Simulation summary

Gd11BiAl20O48 (F222), (001) surface
functional: r2SCAN meta-GGA
remark: may be polar
E_surf: 2.02 J/m^2

CaLaCu4 (Imm2)
functional: r2SCAN meta-GGA
volume per atom: 19.1 Å^3/atom

cubic cesium strontium hydride (CsSrH3) (#221)
functional: r2SCAN meta-GGA
volume per atom: 23.0 Å^3/atom

rhombohedral aluminum vanadium oxide (AlVO3) (#161)
functional: r²SCAN+U
magnetic moment: 0.40 μB per atom